DFT results

crystal; symmetry; method; magnitude of the Ti spin magnetic moment with spin-orbit coupling [μ_B]
Hf2TiSi2; P4/mbm, #127; r2SCAN meta-GGA; 0.64